Simulation summary

- V2Ga4O9 (C2/m, #12): r2SCAN+U V/N 10.8 Å³/atom
- metallic lead (Fm-3m, #225), (110) face: r2SCAN meta-GGA vacuum work function 3.78 eV; vs lab value: Pb (Fm-3m): work function = 4.05 eV (photoelectric)